Calculated properties

rigid-ion Morse (force field) predicts that MgZnGe2O6 (R3, No. 146) (-0.8% uniaxial strain along [11-20]) has an average volume per atom of 9.8 A^3/atom.